monoclinic AuAlS2(001) surface (C2/c), slab thickness = 11.7 Å | DFT-HSE06 | surface formation energy 0.29 J m⁻²
trigonal Hf2PdNi3Al2(11-20) surface (P3m1), slab thickness = 4.1 Å | r²SCAN+rVV10 | surface formation energy 2.30 J m⁻²